Ni₂AuSn (Fm3̄m, no. 225) / GGA-PBE (remark: without LO-TO splitting) / highest-frequency Γ mode without LO–TO splitting 185 cm-1
zinc-blende AlAs (F-43m), Be substituting for Al, 1 in 27 / MACE-MPA-0 (machine-learned potential) / substitution energy E_sub 0.85 eV